Computed values

At the harmonic transition-state theory on rev-vdW-DF2 level, the reaction AlH3(N(CH3)3)* → AlH3* + N(CH3)3* on Ir(111) precovered with 11.6 F per nm² (1.03 nm² cell) (remark: this method missed its lab check on clean surfaces' barriers; it may split as it lands; only an estimate, as no saddle converged; may be too fast, as any rise to the separated fragments isn't counted) shows a decadic logarithm of the forward rate coefficient in s⁻¹ at 200 °C of -15.5, a decadic logarithm of the forward rate coefficient in s⁻¹ at 300 °C of -10.3 and a decadic logarithm of the forward rate coefficient in s⁻¹ at 400 °C of -6.7.

At the optB88-vdW//rev-vdW-DF2 level, Rh(C2H5)F5* → RhF5* + C2H5* on Rh(111) (remark: the same calculation in rev-vdW-DF2 missed its lab check; a much lower path may exist) shows a reaction barrier measured from the adsorbed reactant of 1.37 eV.

According to HSE06 on r2SCAN+rVV10 geometries, a free-standing (100) slab of nonpolar orthorhombic (Pbcn) HfO2 with 6 cation layers (indexed on a 4.9 × 5.7 × 5.2 Å cell, bare) (remark: not checked against measurements; the k-mesh can miss a band edge) has an average bulk-based EA of the two surfaces of 2.39 eV.

At the LAK + Boltzmann transport with a constant mean free path level, Ni3Sn-type Mg0.75Cd0.25 (r2SCAN structure) (remark: not checked against measurements) shows a [ρ(B) − ρ(0)]/ρ(0) (orbital, B ⊥ J, mean of three axes, Bλ = 100 T nm) of 5.9 %, a [ρ(B) − ρ(0)]/ρ(0) (orbital, B ⊥ J, mean of three axes, Bλ = 1000 T nm) of 110 %, a longitudinal Lorentz-force magnetoresistance Δρ/ρ_0 (three-axis mean, B × mean free path = 100 T nm) of 3.0 % and a longitudinal Lorentz-force magnetoresistance Δρ/ρ_0 (three-axis mean, B × mean free path = 1000 T nm) of 39 %.

According to rev-vdW-DF2, CH3CH2I adsorbed on Mo(110) precovered with 2.9 (CH3)3CN per nm² (1.75 nm² cell) (remark: this method missed its lab check on clean surfaces) has an adsorption energy E_ads (negative = bound) of -0.98 eV.

At the r2SCAN level, the (Ga_Zn + V_O) complex in IGZO (P2/m) (with its cations ordered, on the O site with 3 In + 1 Zn neighbours at a mean 2.12 Å, net spin 0 μB at charge +3 and 1 μB at charge +2) (remark: one charge is never the lowest (negative U); the pair isn't bound at some charges; such values missed their lab check) shows a relaxation energy in charge state +3, from the equilibrium geometry of charge state +2 of 0.84 eV, an electron–phonon coupling strength (Huang–Rhys factor) in charge state +3, from the geometry of charge state +2 of 32, a ħω_eff, charge state q = +3, along the +3/+2 configuration coordinate of 20 meV, a ħω_eff, charge state q = +2, along the +3/+2 configuration coordinate of 18 meV and a luminescence band width at 0 K for capture of a hole by the defect with charge +2 of 0.42 eV.

At the r2SCAN-D4//ωB97X-D3(BJ) level, the gas-phase dissociative ionization e⁻ + AlH2(NHtBu) → AlH2 + NHtBu⁺ (rearranged) + 2 e⁻ (remark: not checked against measurements) shows a thermodynamic threshold energy at 0 K of 9.13 eV.

According to HSE06 + Boltzmann transport with a constant relaxation time, C16 RhZr2 (r2SCAN structure) (remark: the same calculation in r2SCAN missed its lab check on Hall coefficients for a constant mean free path; the lattice has imaginary phonons at 295 K in one or more functionals) has a low-field Hall coefficient R_0 for H ∥ a at T = 295 K of 1.75 ×10⁻¹⁰ m³/C, a low-field ordinary R_H (295 K, H ∥ c) of -1.59 ×10⁻¹⁰ m³/C and an orientation-averaged normal Hall coefficient at 295 K (low field, negative for n-type conduction) of 0.634 ×10⁻¹⁰ m³/C.

According to r2SCAN-D4/SMD//B3LYP-D4, the aqueous cleavage of the Si-N bond of Si(NH2)F2-NHSiH3 (a cluster model of silicon nitride) by HF with H3O⁺ (3 further explicit waters, etchant at 1 mol/L, its parts already together, associative path) (remark: this method missed its lab check) has a free energy of the pre-reaction complex with respect to the isolated reactants at 25 °C of 14.4 kJ mol⁻¹, a free energy of TS1 (Si–O formation with H transfer) relative to the isolated reactants at 25 °C of 24.3 kJ mol⁻¹, a ΔG for forming the first intermediate, an adduct, from the separate reactants at 25 °C of -23.1 kJ mol⁻¹, a free energy at 25 °C of the second activated complex (3 hydrogen transfers) relative to the sum of the individual reactant free energies of -23.6 kJ mol⁻¹, a ΔG of the second intermediate vs. separated reactants (adduct, 25 °C) of -26.8 kJ mol⁻¹ and a Gibbs free energy change at 25 °C from the isolated reactants to the third transition state (transfer of hydrogen) of -28.0 kJ mol⁻¹.

At the r2SCAN level, a Zn atom (with a share of the trapped electrons; neighbours O at 1.88, 2.03 and 2.26 Å; nearest metal Zn at 2.45 Å; 1.56 Å from the defect) at an O vacancy (charge 0; the missing O was bonded to 1 In and 3 Zn; nearest metals Zn at 1.5 Å, Zn at 1.6 Å, In at 2.0 Å, Zn at 3.1 Å and Ga at 3.6 Å) in amorphous phase of In-Ga-Zn-O with 2:1:2 cation stoichiometry (remark: not checked against measurements; a learned potential made the glass; with the core hole its sign may differ) shows an initial-state chemical shift of the Zn 1s binding energy from its mean in the defect-free film of 0.71 eV and a Zn 1s binding energy shift without final-state effects, relative to the same atom in the absence of the defect of 0.65 eV.

According to r2SCAN+rVV10, a zero-bias junction of w-AlN(0001) with Ti-terminated TiN(111) on both sides (8 cation planes thick, rock-salt TiN strained to fit the film, abrupt single-domain model) (remark: the same calculation in HSE06 missed its lab check; sensitive to spin) has an E_C − E_F at the interface that the polarisation points away from of 2.12 eV, an electron barrier height for polarization directed toward the interface of 2.49 eV, a φ_Bp at the interface where P points from the electrode into the film of 2.82 eV and a Schottky barrier for holes Φ_Bp (P toward the contact) of 2.45 eV.

At the LDA level, TiO2:Al,Ta (rutile, 1 Al_Ti + 1 Ta_Ti in 8 f.u.) (lowest arrangement found, (110) film clamped to the lattice of IrO2, space group Cm, the ideal rutile cell's axes a ≤ b, single domain at 0 K and fixed strain) (remark: the same calculation in r2SCAN+rVV10 missed its lab check; for one orientation of the dopants; seems to include a switch that may be irreversible; the cell is polar, so this may be a frozen ferroelectric's response; undoped rutile TiO2 comes out much too soft) shows a through-thickness large-signal dielectric constant κ for a ±1 MV/cm field swing of 183, an induced out-of-plane polarisation at a field of 1 MV/cm, in the stiffer sense of 7.97 μC cm⁻² and a volumetric energy storage density (ESD) at 1 MV/cm across the film thickness in the stiffer bias polarity of 3.97 J/cm³.

At the rev-vdW-DF2//r2SCAN+rVV10 level, GeH4 on fluorinated alpha-Al2O3(0001) with 15.3 bridge-bonded F per nm² (coverage 0.73 per nm², intact) (remark: not checked against measurements) shows an adsorption energy (negative if bound) of -0.15 eV.

At the PBEsol on r2SCAN geometries level, an extra Ca atom in hydrogenated amorphous carbon (a-C:H) with 36% H (charge +1, mean over cells) (remark: not checked against measurements; the glass is a bond-switching model; charge or spin leaves the guest in some cells) shows a barrier to diffuse 10 Å from its lowest-energy site of 1.78 eV.

According to r2SCAN+rVV10, the reaction Si-CH3 + HF → Si-F + CH4 of one molecule with one Si-CH3 bond in a-SiC:H (42 at.% H, Si40C44H60) (at one 1.89 Å bond picked for a low product, with the attacked Si bonded to 4 C, and the leaving C to 3 H and 1 Si at angles of 104°, 109° and 122° to the bond, in the product) (remark: the glass is a bond-switching model) has a q_Bader(attacked Si) of 2.94 e and a Bader charge of the molecule-derived F of -0.87 e.

According to ωB97M-V/SMD//B3LYP-D4 with no outer waters, the aqueous conversion of [RuO(O2)(OH)2(H2O)] (trigonal bipyramidal, triplet, ligand bound by 1 O) to [RuO(HO2)(OH)3] (trigonal bipyramidal, singlet, ligand bound by 1 O, protonated at O) (balanced by liquid water; ligand, in any protonation state: peroxide) (remark: not checked against measurements; a ligand is largely a radical, so the oxidation state is only formal) has a ΔG°(25 °C) of 17.4 kJ mol⁻¹.